Computed values

## Mo substituting for Si at the (110) twin boundary in MnP-type NiSi, substituting for Si 3.3 Å from the boundary plane, one solute atom per 0.68 nm²
r2SCAN results
remark: not checked against measurements
segregation energy relative to a substitutional site in bulk NiSi (negative = favorable segregation): -0.48 eV